[PBEsol ΔSCF on r2SCAN+rVV10 geometries] F-terminated amorphous Al₂O₃ (7.2 F nm⁻²), surface Al atom (bonded to 2 F and O, and to 2 F of the adsorbate; level with the adsorbate-free surface's top heavy atom) beside reacted MoF6 (turned into F6MoO (with O from the slab, on Al)), adsorption density 0.90 nm⁻² (remark: its lab check passed, but had no case like this; one small patch, and a learned potential made the glass; the surface is metastable, as it has a lower form; its calibration, in a metal, may not carry over; other products may be lower): Al 2p3/2 BE (vs. E_vac of the adsorbate-free surface, one-point calibration to experiment) = 81.48 eV
[r2SCAN ΔSCF on r2SCAN+rVV10 geometries] bare RuAl (110) substrate, surface Al atom (bonded to 6 Ru and 4 Al, and to Hf of the adsorbate; 0.1 Å above the adsorbate-free surface's top heavy atom) beside intact adsorbed HfCp(NMe2)3, adsorption density 1.00 nm⁻² (remark: its lab check passed, but had no case like this; partly dissociated, with a bond stretched by over 18%; its calibration, in a metal, may not carry over; at best metastable, as a reacted form is lower): aluminum 2p3/2 electron binding energy below the Fermi level after calibration against a single experimental peak = 72.07 eV
[r2SCAN ΔSCF on r2SCAN+rVV10 geometries] bare NiAl (110) substrate, surface Al atom (bonded to 6 Ni and 4 Al, and to O of the adsorbate; 0.1 Å above the adsorbate-free surface's top heavy atom; one of 2 alike) beside intact adsorbed W(CO)6, adsorption density 1.08 nm⁻² (remark: its lab check passed, but had no case like this; its calibration, in a metal, may not carry over; at best metastable, as a reacted form is lower): aluminum 2p3/2 electron binding energy below the Fermi level after calibration against a single experimental peak = 73.00 eV
[PBEsol ΔSCF on r2SCAN+rVV10 geometries] AlN(0001) with 0.75 F per top-layer Al atom, surface Al atom (bonded to 3 N, and to Cl of the adsorbate; 1.7 Å below the adsorbate-free surface's top heavy atom) beside reacted HCl (split into Cl (on Al) and H (on F)), adsorption density 1.00 nm⁻² (remark: its lab check passed, but had no case like this; the slab has an unscreened polarization field; the slab's own field lowers the top's lines by roughly 0.55 eV against the substrate's; its calibration, in a metal, may not carry over; other products may be lower): Al 2p3/2 BE (vs. E_vac of the adsorbate-free surface, one-point calibration to experiment) = 80.05 eV